Calculated properties

NiPt4Fe5 (110) (space group Pmmm), 4.3 Å film by DFT-PBEsol → work function 4.90 eV